When a single aluminum adatom on rhodium (111) subjected to 1.5% in-plane biaxial compression is calculated with PBEsol, the adatom–Rh bond length (shortest) at the lowest-barrier diffusion transition state is 2.35 Å, the height h at the TS of the most favorable hop, above the top atom of the clean surface is 1.90 Å, the net Bader charge at the saddle point of the lowest-energy hopping path is 1.14 e and the Hirshfeld spin moment (absolute value) of the diffusing adatom at the top of the lowest hopping barrier is 0.00 μB.